Relaxed structures from a DFT study of Sb on Mg's site in Mg3CdTe4 (P-43m)

They can include metastable forms and reference structures, such as a clean host or a free molecule. Learned potentials proposed many of the starting structures, and made any amorphous part.

A periodic cell (Cd6Mg17SbTe24, charge +3), relaxed in r2SCAN+rVV10:
48
Lattice="6.4584 -6.4584 6.4584 6.4584 -6.4584 -6.4584 6.4584 12.9167 0" pbc="T T T"
Te 8.07 -4.855 -4.843
Te 8.079 1.683 -4.777
Te 11.304 4.774 -4.78
Mg 9.776 0.058 -3.353
Mg 9.613 6.396 -3.35
Sb 6.462 -3.231 -3.219
Mg 12.938 3.142 -3.227
Mg 9.737 -6.524 -3.111
Te 11.319 -4.845 -1.625
Te 14.58 -1.654 -1.627
Te 8.086 -1.611 -1.613
Te 11.28 1.585 -1.627
Te 4.808 1.682 -1.622
Te 14.572 4.761 -1.616
Te 8.101 4.862 -1.634
Te 11.299 8.065 -1.609
Cd 13.096 -6.373 -0.068
Cd 19.214 -0.09 -0.068
Mg 9.685 3.223 -0.062
Mg 16.152 -3.233 0.006
Cd 12.949 -0.025 -0.024
Mg 16.1 3.09 -0.018
Mg 3.286 3.363 -0.029
Cd 6.444 6.474 -0.026
Mg 9.77 -3.324 0.057
Mg 3.144 -3.141 0.053
Cd 6.362 0.098 0.069
Cd 13.015 6.344 0.072
Te 11.319 -8.066 1.618
Te 8.103 -4.843 1.631
Te 4.805 -1.618 1.633
Te 11.26 -1.608 1.593
Te 8.131 1.619 1.594
Te 11.235 4.833 1.594
Te 8.119 8.061 1.6
Te 14.497 1.649 1.66
Te 4.886 4.801 1.654
Mg 6.457 -3.228 3.216
Mg 12.894 -3.15 3.227
Mg 9.709 0.014 3.217
Mg 6.53 3.206 3.23
Mg 12.841 3.242 3.227
Mg 9.669 6.441 3.227
Mg 9.637 -6.399 3.338
Te 4.824 -4.816 4.785
Te 8.102 -1.645 4.78
Te 11.259 1.636 4.83
Te 14.517 4.835 4.821

A periodic cell (Cd6Mg17SbTe24, charge +1), relaxed in r2SCAN+rVV10:
48
Lattice="6.4584 -6.4584 6.4584 6.4584 -6.4584 -6.4584 6.4584 12.9167 0" pbc="T T T"
Te 8.181 -4.941 -4.961
Te 11.285 -1.638 -4.835
Te 8.08 1.643 -4.831
Te 11.276 4.811 -4.826
Mg 9.724 0.038 -3.286
Mg 9.63 6.407 -3.273
Mg 9.72 -6.5 -3.199
Sb 6.443 -3.249 -3.239
Mg 12.888 3.203 -3.232
Te 11.27 -4.802 -1.66
Te 4.825 1.636 -1.659
Te 14.54 4.799 -1.66
Te 14.551 -1.641 -1.633
Te 11.267 1.628 -1.624
Te 8.082 4.805 -1.627
Te 8.159 -1.544 -1.548
Te 11.18 7.971 -1.515
Cd 12.973 -6.402 -0.082
Mg 3.267 3.275 -0.052
Mg 9.721 -3.265 0.043
Mg 16.139 -3.232 -0.007
Cd 12.913 -0.013 -0.018
Mg 9.678 3.221 -0.002
Mg 16.103 3.174 -0.042
Cd 6.445 6.457 -0.026
Mg 9.621 9.704 0.047
Cd 6.406 0.068 0.057
Cd 12.951 6.363 0.054
Te 11.195 -7.982 1.51
Te 8.072 -4.829 1.624
Te 4.818 -1.648 1.625
Te 11.283 -1.63 1.633
Te 8.091 1.646 1.65
Te 14.536 1.625 1.627
Te 8.062 8.074 1.641
Te 11.256 4.8 1.653
Mg 6.443 -3.239 3.218
Mg 12.918 -3.219 3.219
Mg 9.685 -0.004 3.217
Mg 12.884 3.188 3.218
Mg 6.462 3.251 3.225
Mg 9.661 6.451 3.223
Mg 9.639 -6.428 3.259
Te 8.085 -1.647 4.792
Te 11.258 1.622 4.823
Te 14.545 4.781 4.787
Te 11.273 8.086 4.8
Cd 12.857 6.381 6.377

A periodic cell (Cd6Mg17SbTe24, charge -1), relaxed in r2SCAN+rVV10 with forces of up to 0.17 eV/Å left:
48
Lattice="6.4584 -6.4584 6.4584 6.4584 -6.4584 -6.4584 6.4584 12.9167 0" pbc="T T T"
Te 8.265 -5.021 -5.038
Te 11.264 4.818 -4.784
Sb 7.211 -2.56 -3.68
Mg 9.346 -0.362 -3.477
Mg 9.619 -6.528 -3.153
Mg 12.927 -3.156 -3.203
Mg 6.536 3.216 -3.195
Mg 12.846 3.177 -3.179
Mg 9.727 6.51 -3.149
Te 11.141 1.505 -1.789
Te 4.864 -4.777 -1.673
Te 11.188 -4.732 -1.71
Te 4.855 1.628 -1.654
Te 14.544 -1.603 -1.582
Te 8.152 4.808 -1.614
Te 14.462 4.78 -1.579
Te 8.112 11.199 -1.62
Te 8.304 -1.392 -1.114
Cd 12.882 -6.346 -0.13
Cd 12.803 0.057 -0.054
Mg 16.171 -3.211 -0.001
Mg 9.715 3.123 -0.041
Mg 16.103 3.174 -0.008
Mg 3.262 3.273 -0.016
Cd 6.535 6.488 -0.029
Cd 12.756 6.471 -0.021
Mg 9.729 9.567 -0.007
Mg 9.725 -3.324 0.197
Cd 6.299 0.069 0.202
Te 11.192 -7.952 1.449
Te 14.528 -4.795 1.562
Te 14.525 1.58 1.626
Te 4.913 4.83 1.567
Te 11.244 4.752 1.646
Te 8.045 -4.937 1.694
Te 4.754 -1.703 1.725
Te 11.351 -1.647 1.714
Te 8.087 1.677 1.716
Te 8.084 8.101 1.682
Mg 6.474 -3.264 3.243
Mg 9.696 -0.012 3.228
Mg 12.932 3.206 3.212
Mg 9.669 6.421 3.22
Mg 9.689 -6.502 3.285
Te 8.081 -1.623 4.811
Te 11.294 1.632 4.827
Te 11.272 8.056 4.823
Cd 12.864 6.356 6.416

A periodic cell (Cd6Mg17SbTe24, charge -1, atomic moments summing to 0.9 μB), relaxed in r2SCAN+rVV10 with forces of up to 0.10 eV/Å left:
48
Lattice="6.4584 -6.4584 6.4584 6.4584 -6.4584 -6.4584 6.4584 12.9167 0" pbc="T T T"
Te 8.101 -5.14 -5.162
Te 8.037 1.544 -4.838
Te 11.211 4.765 -4.847
Mg 9.587 -6.464 -3.259
Mg 12.936 3.231 -3.289
Mg 12.836 -3.161 -3.151
Sb 7.641 -2.848 -3.212
Mg 9.639 -0.068 -3.221
Mg 6.556 3.205 -3.174
Mg 9.792 6.539 -3.202
Te 4.992 -4.696 -1.776
Te 4.789 1.647 -1.692
Te 11.314 1.641 -1.69
Te 11.178 -4.807 -1.647
Te 14.523 -1.622 -1.594
Te 8.177 4.845 -1.635
Te 14.489 4.821 -1.643
Te 8.376 -1.111 -0.971
Cd 12.816 6.506 -0.071
Mg 9.761 9.607 -0.1
Cd 12.738 -6.513 0.009
Mg 16.08 -3.304 0.003
Cd 12.864 0.007 0.021
Mg 3.154 3.198 -0.042
Mg 9.703 3.186 -0.007
Mg 16.102 3.244 -0.019
Cd 6.454 6.423 -0.039
Mg 9.709 -3.252 0.139
Cd 6.208 0.206 0.241
Te 11.25 -8.197 1.631
Te 14.555 1.593 1.617
Te 4.788 4.803 1.591
Te 11.276 4.81 1.616
Te 8.093 8.082 1.562
Te 8.057 -4.883 1.652
Te 4.753 -1.694 1.685
Te 11.354 -1.657 1.746
Te 8.06 1.758 1.756
Mg 9.697 -6.544 3.17
Mg 6.448 -3.27 3.23
Mg 9.64 -0.022 3.223
Mg 12.899 3.17 3.173
Mg 9.624 6.418 3.176
Te 14.557 4.712 4.745
Te 8.018 -1.618 4.822
Te 11.257 1.611 4.809
Te 11.191 8.068 4.761
Cd 12.756 6.263 6.25

A periodic cell (Cd6Mg17SbTe24, charge -3), relaxed in r2SCAN+rVV10 with forces of up to 0.13 eV/Å left:
48
Lattice="6.4584 -6.4584 6.4584 6.4584 -6.4584 -6.4584 6.4584 12.9167 0" pbc="T T T"
Te 11.266 4.827 -4.933
Te 7.913 -4.79 -4.786
Te 11.141 -1.57 -4.797
Mg 9.582 -6.436 -3.38
Mg 12.832 -3.161 -3.259
Mg 12.866 3.24 -3.292
Mg 9.702 6.43 -3.221
Mg 9.326 -0.129 -3.134
Mg 6.655 3.06 -3.03
Sb 7.156 -1.82 -2.636
Te 4.852 -4.851 -1.772
Te 11.249 -4.883 -1.729
Te 14.493 -1.568 -1.685
Te 11.217 1.681 -1.722
Te 4.608 1.784 -1.662
Te 14.541 4.784 -1.71
Te 8.153 11.163 -1.664
Te 8.17 4.813 -1.527
Te 9.067 -1.287 -0.502
Cd 6.136 -0.361 -0.543
Mg 9.708 -9.71 -0.075
Mg 16.132 -3.198 -0.124
Cd 0.148 -0.015 -0.054
Cd 6.327 6.41 -0.052
Cd 12.816 6.433 -0.144
Mg 9.764 9.52 -0.061
Cd 12.86 -6.485 -0.044
Cd 12.765 -0.001 -0.028
Mg 9.659 3.124 0.107
Mg 3.047 3.241 0.094
Mg 10.046 -3.562 0.378
Te 11.274 -8.148 1.538
Te 14.563 -4.774 1.504
Te 4.768 -1.69 1.605
Te 14.557 1.59 1.56
Te 7.841 1.66 1.569
Te 11.307 4.776 1.639
Te 8.019 8.055 1.572
Te 8.041 -5.003 1.654
Te 11.596 -1.695 1.93
Mg 9.552 -0.051 2.951
Mg 9.757 -6.562 3.197
Mg 6.473 -3.249 3.154
Mg 12.951 3.16 3.202
Mg 9.665 6.454 3.153
Te 8.067 -1.617 4.747
Te 11.195 1.579 4.69
Te 11.3 8.03 4.754

A periodic cell (Cd6Mg17SbTe24, charge -2, atomic moments summing to 0.5 μB), relaxed in r2SCAN+rVV10 with forces of up to 0.11 eV/Å left:
48
Lattice="6.4584 -6.4584 6.4584 6.4584 -6.4584 -6.4584 6.4584 12.9167 0" pbc="T T T"
Te 11.258 4.82 -4.875
Te 7.935 -4.774 -4.783
Te 11.236 -1.663 -4.84
Mg 9.597 -6.401 -3.348
Mg 12.917 3.258 -3.281
Mg 9.527 -0.173 -3.23
Mg 9.735 6.477 -3.202
Mg 6.607 3.149 -3.088
Sb 6.945 -1.844 -2.901
Te 4.892 -4.775 -1.758
Te 11.27 -4.844 -1.717
Te 4.73 1.692 -1.652
Te 11.284 1.67 -1.737
Te 14.541 4.831 -1.696
Te 14.531 -1.608 -1.609
Te 8.19 4.815 -1.563
Te 8.135 11.215 -1.637
Te 8.894 -1.201 -0.754
Cd 6.05 -0.572 -0.536
Cd 12.86 -6.497 -0.074
Mg 16.085 3.155 -0.104
Cd 12.809 6.46 -0.118
Mg 9.725 9.529 -0.051
Mg 16.13 -3.25 -0.021
Cd 0.091 -0.02 -0.001
Cd 12.805 0.011 -0.019
Cd 6.406 6.406 -0.035
Mg 9.673 3.093 0.07
Mg 3.115 3.168 0.062
Mg 9.929 -3.466 0.26
Te 11.134 -8.081 1.452
Te 8.022 -4.92 1.639
Te 14.534 -4.863 1.59
Te 7.93 1.619 1.611
Te 14.534 1.593 1.609
Te 11.293 4.776 1.612
Te 8.053 8.036 1.611
Te 4.735 -1.719 1.653
Te 11.473 -1.681 1.845
Mg 9.614 0.021 3.115
Mg 9.698 -6.502 3.196
Mg 6.457 -3.245 3.216
Mg 12.937 3.212 3.217
Mg 6.477 3.265 3.221
Mg 9.678 6.409 3.188
Te 8.102 -1.644 4.79
Te 11.256 1.611 4.779
Te 11.288 8.023 4.781

A periodic cell (Cd6Mg17SbTe24, atomic moments summing to 0.4 μB), relaxed in r2SCAN+rVV10:
48
Lattice="6.4584 -6.4584 6.4584 6.4584 -6.4584 -6.4584 6.4584 12.9167 0" pbc="T T T"
Te 8.317 -4.971 -5.007
Te 11.292 -1.576 -4.801
Te 8.151 1.67 -4.797
Te 11.31 4.857 -4.818
Sb 5.933 -3.721 -3.728
Mg 9.745 -6.482 -3.156
Mg 9.623 -0.053 -3.156
Mg 12.858 3.21 -3.207
Mg 9.684 6.442 -3.201
Te 7.963 -1.749 -1.745
Te 14.522 4.81 -1.652
Te 11.278 -4.744 -1.648
Te 14.563 -1.643 -1.631
Te 4.882 1.645 -1.615
Te 11.252 1.609 -1.609
Te 8.075 4.799 -1.634
Te 11.131 7.904 -1.335
Cd 13.028 -6.302 -0.087
Mg 9.629 -3.15 -0.046
Mg 16.18 -3.203 0.009
Cd 6.541 -0.053 -0.042
Cd 12.93 -0.004 -0.003
Mg 9.681 3.229 0.012
Mg 16.139 3.229 -0.02
Mg 3.327 3.315 -0.044
Cd 6.492 6.464 0.006
Cd 6.555 -6.542 0.135
Mg 3.189 -3.175 0.117
Te 11.149 -7.816 1.418
Te 11.273 -1.625 1.617
Te 8.09 1.63 1.633
Te 14.582 1.62 1.632
Te 8.113 -4.774 1.662
Te 4.86 -1.605 1.662
Te 11.277 4.781 1.688
Te 8.07 8.097 1.694
Mg 6.453 -3.22 3.243
Mg 12.908 -3.225 3.202
Mg 9.703 0.016 3.217
Mg 12.922 3.166 3.226
Mg 6.466 3.255 3.196
Mg 9.679 -6.377 3.291
Mg 9.698 6.462 3.252
Te 4.849 -4.829 4.842
Te 8.107 -1.614 4.815
Te 11.288 1.622 4.845
Te 14.597 4.76 4.768
Cd 12.96 6.391 6.386

A periodic cell (Cd6Mg17SbTe24, charge +2, atomic moments summing to 0.6 μB), relaxed in r2SCAN+rVV10:
48
Lattice="6.4584 -6.4584 6.4584 6.4584 -6.4584 -6.4584 6.4584 12.9167 0" pbc="T T T"
Te 8.122 -4.896 -4.896
Te 8.086 1.663 -4.795
Te 11.294 4.786 -4.8
Sb 6.443 -3.216 -3.252
Mg 9.758 0.042 -3.313
Mg 9.634 6.406 -3.311
Mg 9.731 -6.504 -3.153
Mg 12.926 3.164 -3.238
Te 11.31 -4.82 -1.651
Te 8.13 -1.574 -1.58
Te 14.581 -1.647 -1.633
Te 11.289 1.602 -1.628
Te 4.808 1.662 -1.636
Te 8.096 4.834 -1.638
Te 14.561 4.782 -1.642
Te 11.251 8.028 -1.576
Cd 13.042 -6.38 -0.071
Mg 9.754 -3.297 0.038
Mg 16.151 -3.238 0.002
Cd 12.946 -0.024 -0.02
Mg 16.102 3.136 -0.028
Mg 9.688 3.22 -0.044
Mg 3.274 3.319 -0.027
Cd 6.452 6.468 -0.031
Mg 9.622 9.746 0.035
Cd 6.385 0.077 0.053
Cd 12.991 6.36 0.054
Te 11.233 -7.996 1.547
Te 8.083 -4.821 1.62
Te 4.809 -1.627 1.626
Te 11.277 -1.622 1.606
Te 8.119 1.627 1.608
Te 14.523 1.639 1.647
Te 4.867 4.813 1.637
Te 11.251 4.821 1.608
Te 8.109 8.066 1.61
Mg 6.449 -3.22 3.222
Mg 12.902 -3.185 3.225
Mg 9.704 0.003 3.211
Mg 6.516 3.232 3.216
Mg 12.862 3.22 3.218
Mg 9.681 6.447 3.222
Mg 9.622 -6.401 3.297
Te 4.825 -4.818 4.796
Te 8.1 -1.642 4.79
Te 11.262 1.629 4.822
Te 14.526 4.814 4.803
Cd 12.805 6.377 6.394

A periodic cell (Cd6Mg17SbTe24, atomic moments summing to 0.4 μB), relaxed in r2SCAN+rVV10:
48
Lattice="6.4584 -6.4584 6.4584 6.4584 -6.4584 -6.4584 6.4584 12.9167 0" pbc="T T T"
Te 8.212 -5.113 -5.019
Te 11.249 -1.645 -4.827
Te 8.051 1.565 -4.805
Te 11.201 4.766 -4.78
Sb 7.005 -2.698 -3.763
Mg 12.919 3.204 -3.26
Mg 12.911 -3.198 -3.239
Mg 9.711 0.003 -3.192
Mg 6.5 3.219 -3.195
Mg 9.679 -6.566 -3.148
Mg 9.749 6.505 -3.133
Te 4.953 -4.686 -1.779
Te 11.228 -4.781 -1.694
Te 14.532 -1.655 -1.602
Te 4.834 1.614 -1.646
Te 11.309 1.636 -1.62
Te 17.702 1.598 -1.624
Te 8.115 4.817 -1.604
Te 14.475 4.788 -1.605
Te 8.07 11.194 -1.618
Te 8.242 -1.487 -1.346
Cd 12.853 -6.412 -0.074
Cd 12.789 6.513 -0.074
Mg 9.74 9.575 -0.057
Mg 16.094 -3.287 0.027
Cd 12.874 -0.045 0.026
Mg 16.022 3.118 -0.022
Mg 3.223 3.197 -0.008
Mg 9.682 3.194 0.022
Cd 6.438 6.437 -0.01
Mg 9.713 -3.327 0.123
Cd 6.339 0.032 0.128
Te 11.029 -7.963 1.466
Te 11.268 4.813 1.633
Te 8.089 8.059 1.615
Te 8.024 -4.879 1.661
Te 4.778 -1.714 1.671
Te 11.282 -1.674 1.705
Te 8.081 1.625 1.684
Te 14.517 1.551 1.681
Mg 6.44 -3.266 3.249
Mg 12.888 3.198 3.209
Mg 9.654 6.419 3.227
Mg 9.594 -6.454 3.311
Mg 9.661 -0.037 3.266
Te 11.253 1.619 4.833
Te 8.048 -1.663 4.853
Cd 12.775 6.292 6.4

A periodic cell (Cd6Mg17SbTe24, charge -1), relaxed in r2SCAN+rVV10 with forces of up to 0.16 eV/Å left:
48
Lattice="6.4584 -6.4584 6.4584 6.4584 -6.4584 -6.4584 6.4584 12.9167 0" pbc="T T T"
Te 8.149 -4.986 -4.958
Te 11.322 4.773 -4.871
Te 11.284 -1.566 -4.82
Te 8.079 1.655 -4.77
Sb 5.671 -3.879 -3.7
Mg 10 6.777 -3.454
Mg 12.88 -3.2 -3.252
Mg 12.866 3.208 -3.186
Mg 6.477 3.281 -3.164
Mg 9.672 -6.458 -3.148
Mg 9.614 -0.042 -3.144
Te 8.214 4.926 -1.779
Te 8.023 -1.685 -1.677
Te 8.22 11.139 -1.709
Te 11.239 -4.738 -1.635
Te 14.538 -1.652 -1.629
Te 11.217 1.638 -1.614
Te 14.575 4.733 -1.621
Te 4.873 1.68 -1.542
Te 11.137 7.783 -1.134
Cd 12.964 -6.336 -0.062
Mg 16.118 -3.251 0.024
Mg 9.606 -3.131 -0.014
Cd 12.819 -0.065 -0.039
Cd 6.602 -0.018 -0.014
Mg 3.234 3.282 0.037
Mg 9.652 3.313 -0.034
Cd 6.57 6.395 -0.042
Mg 16.185 3.105 0.07
Cd 6.663 -6.621 0.207
Mg 3.25 -3.197 0.177
Te 11.089 -7.839 1.405
Te 14.44 1.58 1.579
Te 8.137 -4.778 1.729
Te 11.249 -1.654 1.677
Te 4.865 -1.543 1.699
Te 8.114 1.699 1.654
Te 11.29 4.748 1.725
Te 8.056 8.082 1.707
Mg 9.687 0.03 3.229
Mg 9.695 6.446 3.242
Mg 9.74 -6.384 3.319
Mg 6.43 -3.215 3.257
Mg 12.905 3.124 3.271
Te 8.091 -1.611 4.833
Te 11.327 8.029 4.834
Te 11.275 1.586 4.894
Cd 12.993 6.281 6.339

A periodic cell (Cd6Mg17SbTe24, charge -2, atomic moments summing to 0.5 μB), relaxed in r2SCAN+rVV10:
48
Lattice="6.4584 -6.4584 6.4584 6.4584 -6.4584 -6.4584 6.4584 12.9167 0" pbc="T T T"
Te 11.313 4.87 -4.887
Te 11.281 -1.576 -4.847
Te 8.005 -4.666 -4.725
Mg 9.652 -6.372 -3.364
Mg 12.886 3.265 -3.252
Mg 9.893 6.693 -3.337
Mg 9.615 0 -3.222
Sb 4.885 -3.713 -2.84
Te 8.005 -1.679 -1.795
Te 8.049 4.858 -1.8
Te 8.193 -8.133 -1.716
Te 11.272 -4.765 -1.727
Te 14.558 -1.565 -1.708
Te 11.221 1.693 -1.681
Te 1.666 -1.598 -1.622
Te 4.833 1.645 -1.578
Te 10.946 7.165 -0.777
Mg 3.521 -3.195 -0.232
Cd 12.968 -6.362 -0.132
Mg 9.62 -3.137 -0.149
Cd 6.609 -0.028 -0.075
Cd 12.857 0.034 -0.082
Mg 9.693 3.39 -0.067
Mg 9.764 -9.682 -0.006
Mg 16.142 -3.157 -0.037
Cd 6.577 6.446 0.026
Cd 0.144 0.095 0.056
Mg 3.189 3.203 0.058
Cd 6.84 -6.75 0.303
Te 11.272 -7.91 1.447
Te 14.499 1.641 1.543
Te 14.543 -4.757 1.591
Te 4.878 -1.572 1.596
Te 11.247 -1.625 1.554
Te 8.133 1.714 1.583
Te 8.109 8.232 1.606
Te 8.2 -4.746 1.683
Te 11.35 4.646 1.832
Mg 9.727 6.536 3.129
Mg 9.772 -6.465 3.23
Mg 6.45 -3.192 3.207
Mg 12.833 -3.234 3.203
Mg 9.706 0.042 3.17
Mg 6.458 3.278 3.168
Mg 13.003 3.104 3.379
Te 4.879 -4.835 4.804
Te 8.143 -1.618 4.776
Te 11.268 1.576 4.895

A periodic cell (Cd6Mg17SbTe24, charge -2, atomic moments summing to 0.5 μB), relaxed in r2SCAN+rVV10:
48
Lattice="6.4584 -6.4584 6.4584 6.4584 -6.4584 -6.4584 6.4584 12.9167 0" pbc="T T T"
Te 8.103 1.583 -4.808
Te 11.17 4.823 -4.822
Sb 8.078 -3.57 -3.622
Mg 12.94 3.327 -3.263
Mg 12.907 -3.22 -3.201
Mg 9.697 -0.024 -3.173
Mg 6.513 3.231 -3.232
Mg 9.755 6.633 -3.164
Mg 9.459 -6.159 -3.143
Te 4.906 -4.618 -1.718
Te 14.565 -1.609 -1.653
Te 11.316 1.706 -1.663
Te 17.608 1.727 -1.721
Te 8.135 4.891 -1.677
Te 8.043 -8.011 -1.605
Te 4.786 1.8 -1.645
Te 11.352 -4.81 -1.545
Te 8.126 -1.383 -1.387
Cd 6.334 -6.314 -0.075
Mg 3.309 -3.121 -0.05
Mg 16.09 -3.268 0.002
Mg 9.658 -3.194 -0.013
Cd 12.888 0.001 -0.035
Mg 9.666 3.256 -0.025
Cd 6.489 6.504 -0.033
Mg 9.705 -9.52 0.056
Cd 12.824 -6.565 0.119
Cd 6.256 0.118 0.081
Mg 3.018 3.299 0.223
Te 1.928 0.807 0.789
Te 14.567 1.619 1.54
Te 8.095 -4.834 1.625
Te 11.311 -1.629 1.648
Te 4.898 4.888 1.633
Te 11.234 4.881 1.598
Te 8.085 8.206 1.558
Te 8.09 1.683 1.651
Te 11.341 -8.184 1.787
Te 4.79 -1.577 1.79
Mg 12.851 3.148 3.065
Mg 9.739 -6.452 3.208
Mg 6.494 -3.217 3.202
Mg 9.65 -0.026 3.214
Mg 9.607 6.523 3.152
Te 14.498 4.682 4.61
Te 8.062 -1.611 4.847
Te 11.248 1.639 4.788
Cd 12.568 6.201 6.088

A periodic cell (Cd6Mg17SbTe24, charge -3), relaxed in r2SCAN+rVV10:
48
Lattice="6.4584 -6.4584 6.4584 6.4584 -6.4584 -6.4584 6.4584 12.9167 0" pbc="T T T"
Te 11.301 4.851 -4.904
Te 7.94 -4.829 -4.785
Te 11.152 -1.556 -4.745
Mg 9.626 -6.432 -3.362
Mg 12.876 3.253 -3.257
Mg 12.885 -3.112 -3.212
Mg 9.746 6.446 -3.176
Mg 9.288 -0.122 -3.129
Mg 6.638 3.153 -3.059
Sb 7.094 -1.897 -2.82
Te 4.902 -4.857 -1.71
Te 11.243 -4.81 -1.716
Te 1.791 -1.754 -1.67
Te 11.214 1.682 -1.711
Te 14.57 4.791 -1.695
Te 14.53 -1.525 -1.631
Te 4.706 1.817 -1.589
Te 8.181 4.837 -1.508
Cd 5.965 -0.584 -0.696
Te 8.861 -1.175 -0.522
Cd 12.874 -6.43 -0.074
Mg 16.15 -3.168 -0.074
Cd 0.2 -0.054 -0.072
Mg 16.168 3.142 -0.118
Cd 12.896 6.455 -0.08
Cd 12.785 0.044 -0.007
Cd 6.361 6.411 0.015
Mg 9.778 9.493 -0.016
Mg 9.682 3.143 0.13
Mg 3.073 3.244 0.14
Mg 9.944 -3.442 0.308
Te 11.281 -8.157 1.433
Te 14.555 -4.739 1.523
Te 4.8 -1.716 1.636
Te 14.584 1.586 1.594
Te 8.041 8.055 1.627
Te 8.147 -5.021 1.712
Te 7.937 1.728 1.687
Te 11.355 4.784 1.652
Te 11.531 -1.649 1.891
Mg 9.618 0.043 3.086
Mg 9.943 -6.571 3.243
Mg 6.555 -3.255 3.166
Mg 13.001 3.189 3.225
Mg 9.709 6.443 3.168
Te 4.906 -4.904 4.742
Te 8.11 -1.602 4.785
Te 11.275 1.63 4.775

A periodic cell (Cd6Mg17SbTe24, charge -3), relaxed in r2SCAN+rVV10:
48
Lattice="6.4584 -6.4584 6.4584 6.4584 -6.4584 -6.4584 6.4584 12.9167 0" pbc="T T T"
Te 8.054 -4.82 -4.906
Te 11.281 4.783 -4.915
Te 8.163 1.52 -4.821
Mg 12.952 3.232 -3.298
Mg 9.566 -6.325 -3.182
Mg 9.553 -0.324 -3.183
Mg 6.538 3.116 -3.239
Mg 9.763 6.459 -3.225
Mg 12.707 -3.038 -3.007
Sb 8.054 -2.578 -2.595
Te 4.866 -4.768 -1.784
Te 11.361 1.584 -1.756
Te 4.72 1.631 -1.729
Te 8.19 4.731 -1.699
Te 14.462 4.855 -1.638
Te 11.358 -4.955 -1.535
Te 14.557 -1.563 -1.536
Te 8.426 -0.591 -0.504
Mg 9.496 -3.253 -0.29
Mg 3.283 -3.278 -0.137
Cd 6.533 6.413 -0.14
Cd 12.741 6.526 -0.059
Mg 9.671 -9.602 -0.024
Mg 16.142 -3.336 -0.047
Mg 9.653 3.015 -0.037
Mg 3.194 3.218 -0.025
Cd 12.891 -6.642 0.123
Cd 12.851 0.028 0.089
Cd 6.048 0.351 0.391
Te 4.892 4.859 1.5
Te 8.113 8.085 1.538
Te 8.035 -4.834 1.577
Te 11.353 -1.812 1.622
Te 14.57 1.635 1.635
Te 11.227 4.754 1.581
Te 11.296 -8.274 1.693
Te 4.631 -1.658 1.734
Te 8 1.946 1.952
Mg 9.686 -6.539 3.048
Mg 9.621 -0.089 2.998
Mg 6.44 -3.223 3.181
Mg 12.9 3.216 3.195
Mg 9.651 6.418 3.173
Te 11.261 1.544 4.709
Te 8.095 -1.641 4.755
Te 14.532 4.819 4.758
Te 11.221 8.091 4.763
Cd 6.465 -6.431 6.398

A periodic cell (Cd6Mg17SbTe24, charge -1), relaxed in r2SCAN+rVV10:
48
Lattice="6.4584 -6.4584 6.4584 6.4584 -6.4584 -6.4584 6.4584 12.9167 0" pbc="T T T"
Te 11.336 4.799 -4.865
Te 8.029 -4.79 -4.818
Te 8.151 1.606 -4.835
Mg 9.652 -6.33 -3.273
Mg 9.85 0.045 -3.26
Mg 9.704 6.387 -3.285
Mg 6.555 3.207 -3.212
Mg 12.955 3.255 -3.219
Sb 6.077 -2.636 -2.658
Te 8.15 -8.075 -1.661
Te 11.336 -4.777 -1.675
Te 1.696 -1.675 -1.676
Te 4.762 1.755 -1.687
Te 14.597 -1.647 -1.631
Te 11.361 1.694 -1.599
Te 8.183 4.769 -1.612
Te 11.139 7.911 -1.461
Te 8.487 -1.308 -1.327
Cd 5.692 -0.667 -0.667
Cd 13.002 -6.416 -0.118
Mg 16.171 3.183 -0.058
Cd 6.482 6.4 -0.055
Mg 16.195 -3.257 -0.02
Cd 0.14 -0.021 -0.002
Cd 12.941 -0.026 -0.012
Cd 12.966 6.353 0.039
Mg 9.821 -3.246 0.052
Mg 9.639 3.1 0.111
Mg 3.19 3.2 0.082
Mg 9.653 9.664 0.087
Te 11.132 -7.874 1.44
Te 7.944 1.494 1.527
Te 8.04 -4.764 1.579
Te 14.593 1.622 1.624
Te 4.883 4.803 1.62
Te 11.381 -1.631 1.704
Te 11.282 4.766 1.659
Te 8.044 8.035 1.66
Te 4.743 -1.666 1.76
Mg 9.639 0.058 3.123
Mg 9.633 -6.351 3.207
Mg 6.583 3.197 3.161
Mg 12.941 3.195 3.236
Mg 9.716 6.452 3.227
Mg 6.474 -3.21 3.259
Te 4.881 -4.874 4.823
Te 8.165 -1.64 4.802
Te 11.299 1.589 4.794

A periodic cell (Cd6Mg17SbTe24, charge -1), relaxed in r2SCAN+rVV10 with forces of up to 0.16 eV/Å left:
48
Lattice="6.4584 -6.4584 6.4584 6.4584 -6.4584 -6.4584 6.4584 12.9167 0" pbc="T T T"
Te 8.177 -4.986 -4.965
Te 11.33 4.801 -4.856
Te 11.29 -1.563 -4.828
Te 8.121 1.665 -4.786
Sb 5.662 -3.816 -3.802
Mg 9.865 6.66 -3.385
Mg 12.903 3.243 -3.177
Mg 6.477 3.254 -3.195
Mg 9.672 -6.48 -3.141
Mg 9.627 -0.047 -3.143
Te 11.261 -4.738 -1.661
Te 8.028 -1.699 -1.696
Te 8.174 4.891 -1.742
Te 8.183 11.18 -1.716
Te 14.547 -1.636 -1.637
Te 11.235 1.649 -1.635
Te 4.887 1.672 -1.556
Te 14.636 4.692 -1.577
Te 11.133 7.831 -1.241
Cd 13.007 -6.31 -0.085
Mg 16.144 -3.224 0.013
Mg 9.635 -3.127 -0.037
Cd 6.617 -0.031 -0.026
Cd 12.829 -0.042 -0.045
Mg 3.256 3.271 0.025
Mg 9.67 3.293 -0.028
Cd 6.542 6.429 -0.044
Cd 6.657 -6.579 0.111
Mg 3.236 -3.178 0.125
Mg 16.309 3.045 0.187
Te 11.092 -7.741 1.391
Te 14.432 1.585 1.6
Te 8.126 -4.76 1.681
Te 11.268 -1.65 1.662
Te 4.856 -1.543 1.664
Te 8.122 1.688 1.65
Te 11.289 4.798 1.672
Te 8.054 8.108 1.678
Mg 6.438 -3.196 3.218
Mg 9.697 0.021 3.222
Mg 12.887 3.176 3.239
Mg 6.439 3.268 3.195
Mg 9.679 6.459 3.21
Mg 9.706 -6.35 3.318
Te 8.103 -1.62 4.823
Te 11.323 8.047 4.785
Te 11.275 1.614 4.864
Cd 12.96 6.342 6.34
